crystal; space group; system; method; remark; highest-frequency Γ mode without LO–TO splitting [cm⁻¹]
Sc8SnPb3N2; Amm2; -; PET-OMat-S (machine-learned potential); without LO-TO splitting; 481
TlYbBr3; Pm-3m, cubic; -; PBEsol; without LO-TO splitting; 183
ZrCo5; P6/mmm, hexagonal; -; PBEsol; without LO-TO splitting; 343
Mn3ZnGe2; P6/mmm; -; SevenNet-0 (machine-learned potential); without LO-TO splitting; 301
NpFe2Si2; I4/mmm, tetragonal; (001) biaxial strain, ε = +1.5%; PBEsol; without LO-TO splitting; 426
ZnInAlTe4; I-4, tetragonal; -; PET-OMAD-S (machine-learned potential); without LO-TO splitting; 310
AuPbSeF; P4/nmm, tetragonal; -; PBEsol; without LO-TO splitting; 235
SrRu2Sn2; I4/mmm; -; LDA; without LO-TO splitting; 250
Sr2NiPd; P63/mmc, hexagonal; -; MACE-MPA-0 (machine-learned potential); without LO-TO splitting; 183
CdB2O4; I4/m, tetragonal; -; MACE-MPA-0 (machine-learned potential); without LO-TO splitting; 1089
Eu3Sn2Se2Te3; C2/m, monoclinic; -; PBEsol; without LO-TO splitting; 138
Na3BiSe4; Cmmm; -; PET-OMAD-S (machine-learned potential); without LO-TO splitting; 199
Sc2MnFeIr2Al2; P-4m2, tetragonal; -; PET-OMat-S (machine-learned potential); without LO-TO splitting; 318
ZnAs2Te; R3m; -; rev-vdW-DF2; without LO-TO splitting; 248
Y3AgO; P4/mbm, tetragonal; -; PET-OMat-S (machine-learned potential); without LO-TO splitting; 335
TaCr2B4; Immm; -; MACE-MPA-0 (machine-learned potential); without LO-TO splitting; 788
SnSi7; P-4m2, tetragonal; -; GFN1-xTB (tight binding); without LO-TO splitting; 456
MgY2Ni4Ge3; P-4m2, tetragonal; -; PET-OMat-S (machine-learned potential); without LO-TO splitting; 316
Co3Pt2Ni3; R3m, rhombohedral; -; PET-OMat-S (machine-learned potential); without LO-TO splitting; 281
Pt2Cu4Al; R3m; -; PET-OMat-S (machine-learned potential); without LO-TO splitting; 356
Cd3Hg2STe4; R3m, rhombohedral; -; PET-OMat-S (machine-learned potential); without LO-TO splitting; 227
MnRuRhGe; F-43m, cubic; -; LDA; without LO-TO splitting; 248
YTaIr2Sb2; Pmn21, orthorhombic; -; PET-MAD-S 1.6 (machine-learned potential); without LO-TO splitting; 216
NpI3; P63/m, hexagonal; -; PBEsol; "not the ground state; without LO-TO splitting"; 116